Q: What does r²SCAN+rVV10 give for a single W adatom on monolayer h-BN?
A: The nearest-neighbour distance to B at the saddle point for the most facile hop is 2.80 Å, the saddle-point height over the outermost atom of the clean surface, lowest-energy hopping path is 2.81 Å, the Bader charge in the transition state (TS) of the easiest hop is 0.08 e and the absolute value of the Hirshfeld-projected spin moment on the adatom, easiest-hop TS is 5.59 μ_B.